Calculated properties

FeNiB2 in Pmn21, double counting: fixed, bands: r2scan, kelvin: 600; r2SCAN+DMFT at 600 K with a fixed double counting (remark: with mostly assumed scattering); paramagnetic-state electron thermal conductivity at 600 K from dynamical mean-field theory: 16.7 W m-1 K-1
ScCoGe in P-62m, double counting: fixed, bands: r2scan, kelvin: 600; r2SCAN+DMFT at 600 K with a fixed double counting (remark: with mostly assumed scattering); paramagnetic-state electron thermal conductivity at 600 K from dynamical mean-field theory: 17.7 W m-1 K-1